Simulation summary

Formula  Case  Method  Remark  Highest occupied energy level vs. that of the ferroelectric Pca2_1 film, aligned on the anions [eV]  ΔE_CBM vs polar Pca21 film (anion alignment) [eV]
ZrO2 (T phase, P42/nmc symmetry)  clamped to the polar phase's (101) plane at -2% biaxial strain, in its own lowest orientation  HSE06 on r2SCAN+rVV10 geometries  not checked against measurements  -0.11  0.11